Simulation summary

ZnH₂SBr₂ (space group No. 36) was studied in r²SCAN+rVV10, where its electron mass parallel to the c-axis equals 0.36 m_0, its electron effective mass along b equals 0.94 m_0 and its electron effective mass along the a axis equals 0.96 m_0.

Within r²SCAN+rVV10, C17H11IN6 (space group Cc) is found to have a CB effective mass m_e* at 17° from the a* direction of 5.7 m_0, an electron effective mass along b of 14 m_0 and an electron effective mass along a direction 17° from [001] of 17 m_0.

Rb₂SnIBr₅ (space group No. 107) was studied in r²SCAN+rVV10, where its effective mass of electrons in the (001) plane equals 0.35 m_0 and its electron mass parallel to the c-axis equals 0.28 m_0.

Within r²SCAN+rVV10, CuC12N4H8Br2 (space group P-1) is found to have an effective mass of electrons at an angle of 15° to [1−1−1] of 8.8 m_0 and an effective mass of electrons at an angle of 21° to [111] of 30 m_0.